Calculated properties

Within PBEsol, BaRhAl$_{6}$ in #123 is found to have a formation energy of -0.41 eV per atom. Mg2Ti2Au2AgZn in P-4m2 was studied in r2SCAN+SOC, where its formation energy equals -0.35 eV per atom. Within LDA, KTlCu2Br2Cl2 in C2 is found to have a formation energy of -0.98 eV per atom. Na$_{2}$PtI$_{6}$ in #148 was studied in PET-MAD-S 1.6+D3(BJ) (machine-learned potential), where its formation energy equals -1.00 eV per atom. Within r2SCAN, ZrTiPd in #123 is found to have a formation energy of -0.46 eV per atom. TiNiCo$_{5}$ in #123 was studied in BEEF-vdW, where its formation energy equals 0.16 eV per atom. Cd$_{3}$Be$_{4}$S$_{6}$Se in #160 was studied in PBEsol, where its formation energy equals -0.74 eV per atom. TaIrCu in #63 was studied in optB88-vdW (remark: doubtful: it includes the strain energy of another functional's geometry), where its formation energy equals -0.41 eV per atom. NaAcPb2Se2S2 in Imm2 was studied in optB88-vdW, where its formation energy equals -1.30 eV per atom. Cd6MgSe3Te4 in R3m was studied in r2SCAN, where its formation energy equals -0.71 eV per atom. Sc2Zr2SiGe3As4 in Fmm2 was studied in r2SCAN, where its formation energy equals -0.73 eV per atom. Within r2SCAN, NbPt$_{2}$S$_{6}$ in #12 (remark: doubtful: it includes the strain energy of another functional's geometry) is found to have a formation energy of -0.62 eV per atom. Ni$_{5}$PdB$_{6}$ in #8 was studied in r2SCAN+rVV10, where its formation energy equals -0.06 eV per atom. Sc2AlSi2 in Immm was studied in r2SCAN, where its formation energy equals -0.74 eV per atom. Within PBEsol, ordered Cd$_{0.5}$Zn$_{0.5}$S$_{0.25}$Se$_{0.75}$ in #156 is found to have a formation energy of -0.61 eV per atom. Within LDA, In2Al2GaSb4As in Imm2 (remark: doubtful: it includes the strain energy of another functional's geometry) is found to have a formation energy of -0.13 eV per atom. TaNbPt$_{3}$ in #63 was studied in r2SCAN-L, where its formation energy equals -0.59 eV per atom. ordered Mg$_{0.5}$Zn$_{0.5}$S$_{0.75}$Se$_{0.25}$ in #156 was studied in WC, where its formation energy equals -1.07 eV per atom. Within r2SCAN, ordered Mg$_{0.5}$Cd$_{0.5}$HfO$_{3}$ in #38 is found to have a formation energy of -2.96 eV per atom. ZrNbAl2Ga2 in Imm2 was studied in r2SCAN, where its formation energy equals -0.46 eV per atom. CsRb2LiF4 in Imm2 was studied in SG4 (remark: doubtful: it includes the strain energy of another functional's geometry), where its formation energy equals -2.56 eV per atom. Within LDA, Ga$_{2}$Al$_{2}$N$_{3}$Sb in #8 is found to have a formation energy of -0.53 eV per atom. BaCdO$_{2}$ in #152 was studied in HSE06, where its formation energy equals -1.85 eV per atom. Within PET-MAD-S 1.6 (machine-learned potential), ordered Cd$_{0.25}$Zn$_{0.75}$Se$_{0.25}$Te$_{0.5}$S$_{0.25}$ in #6 is found to have a formation energy of -0.70 eV per atom.